carbon at an interstitial site near the interface of nitrided SiO2 with the polar basal faces of 4H-SiC, 5.4 Å into the 4H-SiC from interface 2, the C face, (000-1), of 4H-SiC against nitrided SiO2, bonded to 1 C + 2 Si at charge +2, bonded to 4 Si at charge -2 | DFT (r2SCAN) (remark: one site in one model; the defect moves or rebonds away from this site; its depth differs with its charge; the same calculation in HSE06 missed its lab check) | transition level above valence band of 4H-SiC (-1/-2) 2.59 eV